DFT results

Q: What does HSE06 give for O(i) in sellaite (F2Mg) (remark: the guest may have taken a host atom's site)?
A: The distance from the O atom to its nearest neighbour, Mg (charge -2) is 1.88 Å.